[SevenNet-0+D3(BJ) (machine-learned potential)] LuInGa2O6 (P-3m1): volume = 11.8 Å^3/atom
[r²SCAN] BaCaTi2O6 (Fm-3m), (111) biaxial strain, ε = +0.75%: volume = 12.3 Å^3/atom